DFT results

Formula, Symmetry, System, Functional, Calculated VBM–CBM gap [eV]
C6H3I3, P212121, at 3 GPa, rVV10, 2.41
ordered Hg0.25Zn0.75S, "P3m1, no. 156", -, GW (G0W0@r2SCAN), 1.92
AgAu2Sb, "Pmmm, no. 47", -, HSE, 0.00
Ta6SiC2, "P-6, no. 174", -, HSE, 0.00